Crystal & Space group & System & measured & Functional & Remark & Result \\
\hline
W$_2$Mo$_4$C$_5$Si & P3m1 & - & - & PBEsol & - & density of states N(E) averaged over approximately E$_F$ ± 0.4 eV 0.349 states/eV per atom \\
ilmenite-type ZnTiO$_3$ & R-3 & substitutional In on the Zn site (InZn), 1 out of 8 & undoped ZnTiO3 (R-3): band gap = 3.1 eV & PBEsol & - & calculated largest spacing between adjacent energy levels near the Fermi level 3.066 eV; calculated energy gap between occupied and unoccupied states 0.000 eV \\
La$_3$P$_2$S(11-20) surface & P-3m1 & 10.5-Å-thick slab & - & WC & - & density of states N(E) averaged over approximately E$_F$ ± 0.2 eV 0.247 states/eV per atom \\
Si$_2$CSn(100) surface & Fmm2 & 9.2-Å-thick slab & - & PBEsol & - & surface energy per unit area 1.05 J/m^2 \\
ZrNb$_3$CN$_3$ & P3m1 & - & - & r2SCAN+D3(BJ) & - & density of states N(E) averaged over approximately E$_F$ ± 0.4 eV 0.366 states/eV per atom \\
chalcopyrite ZnGeAs2 & I-42d & Mn substituting for Ge, 1 in 8 & undoped ZnGeAs2 (I-42d): band gap = 1.15 eV & HSE06 & doubtful: the moment doesn't fit the electron count, so bands are partly filled on this k-mesh & calculated largest spacing between adjacent energy levels near the Fermi level 0.462 eV; calculated energy gap between occupied and unoccupied states 0.000 eV; total magnetic moment per cell 3.25 μ_B; largest local magnetic moment (spin contribution) 4.061 μ_B \\
NiSiP$_2$(11-20) surface & P3m1 & 6.9-Å-thick slab & - & HSE06 & doubtful: it includes the strain energy of another functional's geometry & surface energy per unit area 1.00 J/m^2 \\
Be$_3$ZnTe$_4$ & P-43m & substitutional Sb on the Te site (SbTe), 1 out of 32 & - & r²SCAN & - & a-axis lattice constant 5.773 angstrom; average nearest-neighbor distance at the 4-coordinate dopant site 2.456 angstrom; relative variation of the volume per atom -0.126 % \\
TiNb$_3$CN$_3$ & Pm-3m & - & - & PBEsol & - & density of states N(E) averaged over approximately E$_F$ ± 0.4 eV 0.452 states/eV per atom \\
CuInTe$_2$ & I-42d & substitutional Ti on the In site (TiIn), 1 out of 10 & - & r²SCAN & - & ΔE$_{sub}$ -0.11 eV \\
PdCu$_4$ & C2/m & - & - & MEAM (force field) & - & elastic stiffness c44 79.04 GPa; ν$_H$ 0.354; speed of sound (longitudinal, polycrystalline) 4.720 km s⁻¹; shear sound speed (polycrystalline) 2.244 km s⁻¹; elastic-constant Debye temperature T$_D$ 328.7 K \\
Rb2LiVCl6 & R-3m & - & - & r2SCAN+D3(BJ) & - & density of states N(E) averaged over approximately E$_F$ ± 0.4 eV 0.200 states/eV per atom; spin polarization near the Fermi level 100 %; largest local magnetic moment (spin contribution) 1.840 μ_B \\